Simulation summary

Ca₂CuSn₂ in C2/m; DFT (r2SCAN); reflectance (450 nm) 51 %; reflectance (550 nm) 49 %; reflectance (633 nm) 52 %; reflectance (650 nm) 51 %